PBEsol on HSE06 geometries run on bixbyite In2O3 [Ia-3], Mn on In's site, charge 0, spin 2, on the In site with 6 O at a mean 2.19 Å, about C2 symmetry finished: net spin on all the In atoms = 0.15 electrons, net spin on all the Mn atoms = 3.57 electrons, net spin on all the O atoms = 0.28 electrons